First-principles data

Within HSEsol, CsTl2F3 [Cmcm, orthorhombic] is found to have a theoretical minimum direct band gap of 4.34 eV, a density of 6.35 g/cm^3 and an energy relative to the most stable decomposition products of 72 meV/atom. K2NaVO4 [C2/m, monoclinic] was studied in DFT-HSE06, where its theoretical minimum direct band gap equals 5.64 eV. Within DFT-HSE06, TlBaCuS3 [Cmcm, orthorhombic] is found to have a theoretical minimum direct band gap of 0.34 eV. Within r2SCAN+rVV10, CsVOF3 [P4mm, tetragonal] is found to have a theoretical minimum direct band gap of 2.12 eV.